Q: What does r²SCAN give for a regular Si atom (as a self-trapping site) near the interface of HfO2/nitrided SiO2 on Si(001) (amorphous SiO2 side, 2.3 Å from Si/SiO2 interface 1 at the upper Si(001) face, site coordinated to 4 O) (remark: one site in one model; shallow levels aren't counted)?
A: The stable defect charge state q from VBM to CBM of Si is 0.00 e.